1. magnesium cadmium zinc sulfide Mg₂Cd₃ZnS₆ (P4̄m2, No. 115): r²SCAN (remark: without LO-TO splitting) highest phonon wavenumber at q = 0 (without LO–TO splitting) 398 1/cm
2. ordered CsK₁.₅Na₀.₅H₂Cl (C2, No. 5): PBEsol (remark: without LO-TO splitting) highest phonon wavenumber at q = 0 (without LO–TO splitting) 933 1/cm
3. TiRhSi (Pnma): PBEsol (remark: without LO-TO splitting) highest phonon wavenumber at q = 0 (without LO–TO splitting) 419 1/cm
4. rubidium scandium sulfide RbScS₂ (R3̄m, No. 166): PET-OMAD-S (machine-learned potential) (remark: without LO-TO splitting) highest phonon wavenumber at q = 0 (without LO–TO splitting) 329 1/cm
5. MgY3N (Pm-3m): MACE-MPA-0 (machine-learned potential) (remark: without LO-TO splitting) highest phonon wavenumber at q = 0 (without LO–TO splitting) 272 1/cm
6. BeHF (I2₁2₁2₁, No. 24), -3% biaxial strain in the (100) plane: r²SCAN (remark: without LO-TO splitting) highest phonon wavenumber at q = 0 (without LO–TO splitting) 2053 1/cm
7. ordered Cd₀.₅Hg₀.₅S₀.₅Te₀.₅ (R3m, No. 160), -1.2% biaxial strain in the (10-10) plane: PBEsol (remark: without LO-TO splitting) highest phonon wavenumber at q = 0 (without LO–TO splitting) 283 1/cm
8. ordered NbS₀.₇₅Se₁.₂₅ (P3m1, No. 156), -2.4% uniaxial strain along [1-100]: rVV10 (remark: without LO-TO splitting) highest phonon wavenumber at q = 0 (without LO–TO splitting) 354 1/cm